| formula | space group | system | functional | remark | energy relative to the FM-initialized state [meV per Cr atom] |
|---|---|---|---|---|---|
| Cr1 Ge1 O3 | Pmma | no spin | HSE06 | doubtful: it includes the strain energy of another functional's geometry | 3555 |
| Cr1 P1 Pt5 | P4/mmm | spins alternating (100) planes | r2SCAN-L | doubtful: it includes the strain energy of another functional's geometry | 108.1 |